DFT results

Q: What does GGA-PBE give for the (111) surface of antifluorite Li2Te [Fm-3m] (7.4 Å film)?
A: The calculated min. direct gap is 3.194 eV.

Task: estimate the optB88-vdW result for an As-for-S substitution (As_S) in a sheet of PtSSe (8.33% As doping) (remark: doubtful).
Answer: vacuum work function 5.8 eV

Q: What does MACE-MPA-0 (machine-learned potential) give for the neutral O interstitial (Oᵢ) in alpha-silicon nitride (supercell size: 28 atoms, chemical potential limit: N-rich)?
A: The defect formation enthalpy ΔHf is 1.8 eV.

Task: estimate the GGA-PBEsol result for the (110) facet of AlAuMn₂ [Pmmm, orthorhombic] (4.5 Å thin film).
Answer: magnetic moment 1.8 Bohr magnetons per atom

Task: estimate the BLYP result for the (010) facet of ordered Zr₀.₅Ti₀.₅Si [P2₁/m, monoclinic] (3.7 Å thin film) (remark: doubtful: it includes the strain energy of another functional's geometry).
Answer: surface energy 1.3 J m-2

Q: What does GGA-PBEsol give for the (112̄0) facet of InScYN₃ [P3m1, trigonal] (10.1 Å thin film)?
A: The conduction band minimum below the vacuum level is 2.8 eV.

Task: estimate the MACE-MPA-0 (machine-learned potential) result for Nb2Cr2CN [P4mm].
Answer: formation energy from the elements -0.6 eV per atom

Task: estimate the GGA-PBE result for N substituting for O (next to 2 Nb) in Ba2RuNbO6 [P4/mmm] (16.7% N).
Answer: spin polarisation of the electronic states near the Fermi level -13.22 %